Al2Ge2O7 (C2/c) by derived from HSE06, and from the study of self-trapping (r2SCAN, with the carrier's self-interaction removed), with any spin-orbit correction -> computed band gap, with any spin-orbit shift, less the depth of the self-trapped hole's level 2.62 eV
BiAl2S4 (P4/nnc) by derived from HSE06, and from the study of self-trapping (r2SCAN+rVV10, with the carrier's self-interaction removed), with any spin-orbit correction -> computed band gap, with any spin-orbit shift, less the depth of the self-trapped hole's level 1.42 eV
K₂ZnSb(SH)S₃ (P1̄, #2) by derived from HSE06, and from the study of self-trapping (r2SCAN, with the carrier's self-interaction removed), with any spin-orbit correction -> computed band gap, with any spin-orbit shift, less the depth of the self-trapped hole's level 2.73 eV
C-type Y₂O₃ by derived from HSE06, and from the study of self-trapping (r2SCAN, with the carrier's self-interaction removed), with any spin-orbit correction -> computed band gap, with any spin-orbit shift, less the depth of the self-trapped hole's level 4.12 eV
CdSe₂O₅ (C2/c, #15) by derived from HSE06, and from the study of self-trapping (r2SCAN+rVV10, with the carrier's self-interaction removed), with any spin-orbit correction -> computed band gap, with any spin-orbit shift, less the depth of the self-trapped hole's level 3.24 eV
Se₂O₅ (P2₁/c, #14) by derived from HSE06, and from the study of self-trapping (r2SCAN+rVV10, with the carrier's self-interaction removed), with any spin-orbit correction -> computed band gap, with any spin-orbit shift, less the depth of the self-trapped hole's level 2.53 eV
Mg₃TeO₆ (R3̄, #148) by derived from HSE06, and from the study of self-trapping (r2SCAN, with the carrier's self-interaction removed), with any spin-orbit correction -> computed band gap, with any spin-orbit shift, less the depth of the self-trapped hole's level 2.93 eV
Ca2InTaO6 (P21/c) by derived from HSE06, and from the study of self-trapping (r2SCAN, with the carrier's self-interaction removed), with any spin-orbit correction -> computed band gap, with any spin-orbit shift, less the depth of the self-trapped hole's level 3.71 eV
SmBi₃O₄Cl₄ (P4mm, #99) by derived from HSE06, and from the study of self-trapping (r2SCAN, with the carrier's self-interaction removed), with any spin-orbit correction (remark: 4f levels left out) -> computed band gap, with any spin-orbit shift, less the depth of the self-trapped hole's level 2.51 eV
Sc₂(SeO₃)₃ (P6₃/m, #176) by derived from HSE06, and from the study of self-trapping (r2SCAN, with the carrier's self-interaction removed), with any spin-orbit correction -> computed band gap, with any spin-orbit shift, less the depth of the self-trapped hole's level 3.57 eV
β-Ga2O3 (C2/m) by derived from HSE06, and from the study of self-trapping (r2SCAN, with the carrier's self-interaction removed), with any spin-orbit correction -> computed band gap, with any spin-orbit shift, less the depth of the self-trapped hole's level 2.34 eV
tetragonal SiS₂ (I4̄2d, #122) by derived from HSE06, and from the study of self-trapping (r2SCAN, with the carrier's self-interaction removed), with any spin-orbit correction -> computed band gap, with any spin-orbit shift, less the depth of the self-trapped hole's level 3.71 eV